a-SiO2 with OH coverage of 4.1 nm⁻², surface O atom (bonded to Si, and to B of the adsorbate; 0.5 Å below the adsorbate-free surface's top heavy atom; one of 2 alike) beside the adsorbed product of the step O-H* + O-B(OH)2* → (O)2B(OH)* + H2O (earlier: BCl3 binds at O-H and loses Cl as HCl, then H2O replaces the grafted group's Cl with OH, releasing HCl (twice)), θ = 0.69 nm⁻²; r²SCAN+rVV10 (remark: one small patch, and a learned potential made the glass; the surface is metastable, as it has a lower form; the product may have lower forms); O–Si bond length 1.62 Å; bond length between surface O and adsorbate B 1.37 Å